DFT results

Task: estimate the scalar-relativistic r2SCAN result for a neutral Se atom interacting with a neutral Ag atom in vacuum (best candidate found for the electronic ground state).
Answer: energy of the next electron configuration found above the lowest at 0.35 Å separation 0.21 eV, energy of the next electron configuration found above the lowest at 0.45 Å separation 0.57 eV, energy of the next electron configuration found above the lowest at 1 Å separation 0.98 eV, energy of the next electron configuration found above the lowest at 1.1 Å separation 0.26 eV, energy of the next electron configuration found above the lowest at 1.2 Å separation 0.24 eV and energy of the next electron configuration found above the lowest at 1.3 Å separation 0.58 eV